CsV<sub>2</sub>O<sub>4</sub>(IO<sub>3</sub>)<sub>3</sub> (Ima2, no. 46) by r2SCAN shifted to the HSE06 gap → long-wavelength index of refraction 2.17, high-frequency dielectric constant 4.69, real part of the complex refractive index at 589 nm 2.30, birefringence in the long-wavelength limit 0.289, birefringence at 589 nm 0.411, direct absorption edge (α = 1 μm⁻¹) 2.74 eV